DFT results

HSE06 on r2SCAN+rVV10 geometries predicts that 2H-MoS2 (P63/mmc) with a substitutional Sn_Mo density of 7.7×10²⁰ cm⁻³ (4.17% of the Mo sublattice) (bulk, supercell with neutral dopants, fixed undoped r2SCAN+rVV10 lattice, Wyckoff site symmetry mm2, spin-orbit coupling omitted) (remark: not checked against measurements; another form is close in energy, and other methods may prefer it) has a change in CBM energy due to doping, with the host atom cores as reference of -0.011 eV, an unfolded spectral weight of the conduction band minimum of 83 %, a percentage contribution of tin to the conduction band minimum (CBM) of 1.1 % and an exchange splitting of the conduction band minimum (minority minus majority spin) of 0.100 eV.

TASK on r2SCAN geometries predicts that F-43m BP containing 6.7×10²⁰ cm⁻³ of Mg_B defects (1.56% of B sites) (periodically doped with neutral impurities, r2SCAN cell parameters from before doping, excluding SOC) (remark: not checked against measurements; its carriers are neither clearly free nor bound) has a change in CBM energy due to doping, with the host atom cores as reference of 0.051 eV, an unfolded spectral weight of the conduction band minimum of 96 % and a percentage contribution of magnesium to the conduction band minimum (CBM) of 0.4 %.

LAK on r2SCAN geometries gives Zn2SnO4 (P4122), with 12.5% of Zn replaced by Ga (3.1 × 10^21 cm^-3) (ordered neutral dopants, site CN = 6 (O neighbors), undoped-host lattice (r2SCAN), site sym. 2, w/o SOC) (remark: not checked against measurements; another form is close in energy, and other methods may prefer it) a change in CBM energy due to doping, with the host atom cores as reference of -0.252 eV, an unfolded spectral weight of the conduction band minimum of 98 % and a percentage contribution of gallium to the conduction band minimum (CBM) of 5.4 %.

HSE06 on r2SCAN geometries predicts that bulk SiGe (F-43m) in which Mg substitutes for 6.25% of the Ge (N_Mg = 1.5×10²¹ cm⁻³) (long-range-ordered alloy, regularly spaced neutral dopants, constrained to the pristine r2SCAN cell, no SO coupling) (remark: not checked against measurements; its carriers are neither clearly free nor bound) has a change in CBM energy due to doping, with the host atom cores as reference of 0.119 eV, an unfolded spectral weight of the conduction band minimum of 94 % and a percentage contribution of magnesium to the conduction band minimum (CBM) of 1.0 %.